{"compound": "α-cristobalite SiO2(101) surface with 4.9 single silanol groups per nm²", "system": "band of the bend of CH bonded to two C and Hf (mixed with the C-C stretch of CH bonded to two C and Hf; the 2nd highest in wavenumber of 5 such; 2 modes per cell) at the reacting site after the step O-Hf(C5H5)(NMe2)(OH)* + H2O → O-Hf(C5H5)(OH)2* + HNMe2 (earlier: HfCp(NMe2)3 binds at O-H and loses NMe2 as HNMe2, then H2O replaces the grafted group's NMe2 with OH, releasing HNMe2), cell covering 1.6 square nanometres", "method": "r²SCAN+rVV10", "remark": "the product may have lower forms", "relative weight of the specified vibration in the band [%]": 79}